DFT results

crystal	space group	theory	remark	net spin moment [μB per atom]
orthorhombic BaMoS3	Pnma	DFT-r2SCAN	-	0.3
triclinic Cr2Re4O16(O2)·12H2O	P-1	r2SCAN+rVV10	-	0.0
monoclinic Na2Mn(SO4)2	C2/c	r2SCAN+U	-	0.0
monoclinic Ru2VO5	Cc	r2SCAN+U	-	0.1
SrV2O4Se2	P-1	DFT-r2SCAN	the magnetic order is undecided	0.3
tetragonal La2VO5	I4_1/amd	r2SCAN+U	-	0.0
Be6AsP3	P-3m1	DFT-r2SCAN	-	0.0
cubic Co7Ge	Im-3m	DFT-r2SCAN	-	1.6
monoclinic Ge2MoS7	C2	r2SCAN+rVV10	-	0.0
monoclinic NiTiTe4	P2_1/m	r2SCAN+rVV10	the magnetic order is undecided	0.1
rhombohedral BaSr2MnPHF4	R3m	DFT-r2SCAN	-	0.0
tetragonal palladium monoxide	-	DFT-HSE06	-	0.0
CuZn2O3	P2/m	DFT-r2SCAN	the magnetic order is undecided	0.0
orthorhombic CaCr6Sn	Pmma	DFT-r2SCAN	-	0.0
orthorhombic CsMn4AsS3	Cmcm	DFT-HSE06	-	0.0
monoclinic TiSbTe4	P2/c	r2SCAN+rVV10	-	0.0
hexagonal Mn2VS3	P-6m2	r2SCAN+rVV10	-	0.0
hexagonal TaReB4	P-6m2	DFT-r2SCAN	-	0.0
SrTa2H7	Fd-3m	DFT-r2SCAN	-	0.0
monoclinic Mn5PtAs2	P2_1/c	r2SCAN+rVV10	-	0.0
TaNb2Se5	P21/m	r2SCAN+rVV10	the magnetic order is undecided	0.1
MoS4	Pm	r2SCAN+rVV10	-	0.0
rhombohedral AlNb3O6	R-3	DFT-r2SCAN	-	0.0
monoclinic Pt2SiAs	P2_1/m	DFT-r2SCAN	-	0.0